Simulation summary

SiN:H (amorphous, H content 20 at.%, model Si<sub>44</sub>N<sub>62</sub>H<sub>26</sub>), one Xe atom, guest in the most stable position of one cell, its centre 2.17 Å from the nearest atom of the empty glass, nearest guest–host pair Xe–H at 2.53 Å
functional: rev-vdW-DF2 on r2SCAN+rVV10 geometries
remark: not checked against measurements; the glass is a bond-switching model
E<sub>sol</sub> (vs. free gas, < 0 if bound): 1.02 eV

amorphous Si<sub>3</sub>N<sub>4</sub> surface with NH<sub>2</sub> and NH densities of 4.3 and 4.3 nm⁻², respectively, bearing Mo(cht)(CO)<sub>2</sub>* formed from Mo(cht)(CO)<sub>3</sub> by CO elimination, reaction Mo(cht)(CO)2* + H2 → Mo(cht)(CO)2(H2) (which leaves the surface), A = 1.16 nm², P = 10 Pa
functional: transition-state theory on optB88-vdW//r2SCAN+rVV10
remark: not checked against measurements; a lower path may exist; its edge-sharing tetrahedra may be unusually reactive; one patch of a glass that a learned potential made; the slab has a lower form
Arrhenius E<sub>a</sub> of the reaction from the adsorbed state at 250 °C: 1.05 eV
log10 of the rate constant from the adsorbed state in s⁻¹ at 250 °C: 1.8
log10 of the backward rate constant (s⁻¹) at 250 °C: 9.6
log10 γ (γ = reaction probability per collision) at 250 °C: -11.1